Computed values

## monoclinic Zr2CoNi (space group P21/m)
r²SCAN results
min. Co–1NN distance: 2.615 Å
largest Co–ligand distance in the first coordination shell: 2.798 Å

## monoclinic Y3LuCo4 (space group Cm)
r²SCAN results
min. Co–1NN distance: 2.188 Å
largest Co–ligand distance in the first coordination shell: 2.196 Å